{"compound": "S at the Σ11 (113)[1-10] symmetric tilt grain boundary in fcc Rh", "system": "1.19 solute atoms per nm²", "method": "RPBE", "remark": "the same calculation in r2SCAN missed its lab check", "most negative segregation energy among the sites, from the most stable site in bulk Rh (negative = attractive) [eV]": -0.64}